Calculated properties

BaZnO2 [Cmcm] (+2% biaxial strain in the (010) plane) was studied in DFT (r2SCAN), where its calculated bandgap equals 2.71 eV.
SrN6 [Fddd] was studied in hybrid DFT (HSE06), where its calculated bandgap equals 4.99 eV.